Formula  Symmetry  Case  Functional  Cell volume per atom [A^3/atom]
Ga2N4ScY  P4/mmm, no. 123  -  DFT-r2SCAN  11.6
GeLi2PbS4  I-42m, no. 121  -  DFT-HSE06  20.9
Au3Pt  C2/m, no. 12  -1.2% biaxial strain in the (001) plane  DFT-r2SCAN  16.8
AlGaSe3TeZn  P1, no. 1  -  PET-OMAD-S (machine-learned potential)  25.1